crystal	system	measured	theory	remark	result
Mo(110)/AlSb(110)	-	-	r2SCAN+rVV10	-	minimum distance across the interface d<sub>min</sub> 2.58 Å; interfacial dipole 0.63 eV
Ni(001)/β-gallia-type Al<sub>2</sub>O<sub>3</sub>(100)	-	Ni on Al2O3 (amorphous): Schottky barrier for electrons = 2.9 eV (film, ALD oxide, Ni/Al2O3/Ni diodes, Fowler-Nordheim tunnelling)	r2SCAN+rVV10 with HSE06 band edges	-	E<sub>c</sub> − E<sub>F</sub> at the interface 2.44 eV
Pnma SrCaGe(001) on I4/mmm La2O2Te(101)	-	-	r2SCAN+rVV10	-	work of separation W<sub>sep</sub> 0.76 J/m2; minimum distance across the interface d<sub>min</sub> 2.47 Å; interfacial dipole 1.31 eV
C in place of Si at the interface of C54-TiSi2(311) on Si(111)	1.3×10¹⁴ per cm²	-	HSE06 hybrid DFT	another sort of site lies lower; the contact is strongly strained; a lone dopant may differ; an idealized interface; the same calculation in r2SCAN failed its lab check	ΔE vs. main interface site (Si site, Si interior) 0.83 eV; substitutional impurity energy in the third atomic plane of silicon, referenced to the principal interface site 0.30 eV; E<sub>rel</sub> (substitutional, Si atomic layer 2, main interface site = 0) 0.00 eV; segregation-profile energy at the Si site in the bulk-like region of C54-TiSi<sub>2</sub>, zero at the main interface site 2.37 eV
bilayer NbNiTe<sub>5</sub>	-	-	r2SCAN+rVV10	-	normal stiffness per unit area 59.3 GPa/nm; shear stiffness K<sub>s</sub> 11.1 GPa/nm; interlayer gap d<sub>gap</sub> (nucleus to nucleus) 2.253 Å
R-3m AgInO2(11-20) on P-3m1 HfS2(0001)	-	-	r2SCAN+rVV10 with HSE06 band edges	-	VBM of AgInO<sub>2</sub> relative to HfS<sub>2</sub> 0.77 eV; CBM of AgInO<sub>2</sub> relative to HfS<sub>2</sub> 0.54 eV
LaOF(100)/monoclinic Ga<sub>2</sub>O<sub>3</sub>(100)	-	-	r2SCAN+rVV10	-	work of separation W<sub>sep</sub> 1.03 J/m2; minimum distance across the interface d<sub>min</sub> 1.91 Å; interfacial dipole -1.77 eV
Ti in place of Co at the interface of CoSi2(001) on Si(001), sevenfold	1.69×10¹⁴ per cm²	-	HSE06 hybrid DFT	another sort of site lies lower; the contact is strongly strained; a lone dopant may differ; an idealized interface; the same calculation in r2SCAN failed its lab check	segregation energy from bulk CoSi<sub>2</sub> -0.70 eV
C2/m CuAl(001) on P63/mmc AuSn(0001)	-	-	r2SCAN+rVV10	-	minimum distance across the interface d<sub>min</sub> 2.52 Å; contact potential V<sub>c</sub> -0.29 eV
Zn(0001)/CaO(001)	-	-	r2SCAN+rVV10	this method failed a lab check: a work of adhesion's change between two substrates	work of separation W<sub>sep</sub> 0.76 J/m2; metal–substrate work of adhesion W<sub>a</sub> (not exceeding 2σ_metal) 0.76 J/m2; wetting angle θ 71 °
La<sub>5</sub>Si<sub>3</sub> contact to Si(111), with interfacial Ge	-	-	r2SCAN with HSE06 band edges	this method failed its lab check	E<sub>c</sub> − E<sub>F</sub> at the interface 0.40 eV; E<sub>F</sub> − E<sub>v</sub> at the interface 0.72 eV
Ir<sub>2</sub>Si contact to O-terminated diamond(001)	-	-	r2SCAN with HSE06 band edges	this method failed its lab check	E<sub>c</sub> − E<sub>F</sub> at the interface 3.46 eV; E<sub>F</sub> − E<sub>v</sub> at the interface 1.83 eV
Im-3m Ra(110) on F-43m AlSb(110)	-	-	r2SCAN+rVV10	-	minimum distance across the interface d<sub>min</sub> 3.34 Å; interfacial dipole -2.12 eV
TiIr<sub>3</sub> contact to β-Ga<sub>2</sub>O<sub>3</sub>(100)	-	-	r2SCAN with HSE06 band edges	this method failed its lab check	E<sub>c</sub> − E<sub>F</sub> at the interface 0.48 eV; E<sub>F</sub> − E<sub>v</sub> at the interface 3.71 eV
Pd(111) on Ca-ended CaSnO3(010) (orthorhombic perovskite structure)	-	-	r2SCAN+rVV10	this method failed a lab check: a work of adhesion's change between two substrates	work of separation W<sub>sep</sub> 1.19 J/m2; metal–substrate work of adhesion W<sub>a</sub> (not exceeding 2σ_metal) 1.19 J/m2; wetting angle θ 112 °
LaPd<sub>5</sub> contact to Si(111)	-	-	r2SCAN with HSE06 band edges	this method failed its lab check	E<sub>c</sub> − E<sub>F</sub> at the interface 0.61 eV; E<sub>F</sub> − E<sub>v</sub> at the interface 0.51 eV
ZrIr3 on Si(001)	-	-	r2SCAN meta-GGA	-	interfacial energy σ -0.01 J/m2
P3121 Se(10-10) on P63/mmc WS2(0001)	-	-	r2SCAN+rVV10	-	work of separation W<sub>sep</sub> 0.27 J/m2; minimum distance across the interface d<sub>min</sub> 3.22 Å; interfacial dipole -0.09 eV
PtCoO<sub>2</sub>(01-12)/Te(10-10) interface	-	-	r2SCAN+rVV10 with HSE06 band edges	this method failed a lab check: a barrier's change between two metals on one substrate	E<sub>c</sub> − E<sub>F</sub> at the interface 0.44 eV; E<sub>F</sub> − E<sub>v</sub> at the interface -0.03 eV
V<sub>3</sub>Ir contact to SiGe(110)	-	-	r2SCAN with HSE06 band edges	this method failed its lab check	E<sub>c</sub> − E<sub>F</sub> at the interface 0.57 eV; E<sub>F</sub> − E<sub>v</sub> at the interface 0.46 eV
RhAs on GaN(0001)	-	-	r2SCAN with HSE06 band edges	this method failed its lab check	E<sub>c</sub> − E<sub>F</sub> at the interface 1.22 eV; E<sub>F</sub> − E<sub>v</sub> at the interface 1.93 eV
Sn(100)/corundum-type Al<sub>2</sub>O<sub>3</sub>(11−20)	-	-	r2SCAN+rVV10 with HSE06 band edges	-	E<sub>c</sub> − E<sub>F</sub> at the interface 2.98 eV
PdSb<sub>2</sub>(110)/MgB<sub>7</sub>(011)	-	-	r2SCAN+rVV10	this method failed a lab check: work of separation	work of separation W<sub>sep</sub> 2.21 J/m2
KAs(001)/MgSb<sub>2</sub>O<sub>6</sub>(100)	-	-	r2SCAN+rVV10	-	work of separation W<sub>sep</sub> 0.89 J/m2; minimum distance across the interface d<sub>min</sub> 2.47 Å; interfacial dipole -4.01 eV
In<sub>0.9375</sub>Ga<sub>0.0625</sub>As<sub>0.625</sub>P<sub>0.375</sub>/InP heterojunction grown on InP(001)	-	-	HSE06+SOC	-	CBM of InP relative to In<sub>0.9375</sub>Ga<sub>0.0625</sub>As<sub>0.625</sub>P<sub>0.375</sub> 0.290 eV; VBM of In<sub>0.9375</sub>Ga<sub>0.0625</sub>As<sub>0.625</sub>P<sub>0.375</sub> relative to InP 0.375 eV; calculated E<sub>g</sub>(In<sub>0.9375</sub>Ga<sub>0.0625</sub>As<sub>0.625</sub>P<sub>0.375</sub>) 0.719 eV; calculated E<sub>g</sub>(InP) 1.384 eV
Sc<sub>3</sub>RuC<sub>4</sub> contact to BP(001)	-	-	r2SCAN meta-GGA	-	interfacial energy σ 0.17 J/m2
Te(10-10)/RbLuSe<sub>2</sub>(10-14)	-	-	r2SCAN+rVV10	-	work of separation W<sub>sep</sub> 0.35 J/m2; minimum distance across the interface d<sub>min</sub> 2.95 Å; interfacial dipole 0.57 eV
Ti<sub>5</sub>Si<sub>3</sub>(10-10)/HfO<sub>2</sub>(010) [Pbca]	-	-	r2SCAN+rVV10	this method failed a lab check: work of separation	work of separation W<sub>sep</sub> 2.61 J/m2
Ti<sub>3</sub>Ta/a-HfO<sub>2</sub>	-	-	r2SCAN meta-GGA	a learned potential made the glass; this method failed a lab check: effective work function on HfO₂	effective work function (EWF) 3.555 eV
monolayer Sb<sub>2</sub>Te<sub>3</sub>/Nb(110)	-	-	r2SCAN+rVV10	the sheet didn't stay whole	work per unit area to rigidly separate the interface 4.023 J/m2; equilibrium interlayer distance d<sub>eq</sub> 2.214 Å; WF of the contact 4.609 eV; vacuum level shift on adding the 2D layer -0.066 eV
P42/mnm RuO2(100) on I4/mmm Ba2ZnN2(001)	-	-	r2SCAN+rVV10 with HSE06 band edges	this method failed a lab check: a barrier's change between two metals on one substrate	E<sub>c</sub> − E<sub>F</sub> at the interface 0.96 eV; E<sub>F</sub> − E<sub>v</sub> at the interface 0.22 eV
MoSeS on PtSTe	-	-	r2SCAN+rVV10 with HSE06 band edges	-	CBM of MoSeS relative to PtSTe -0.473 eV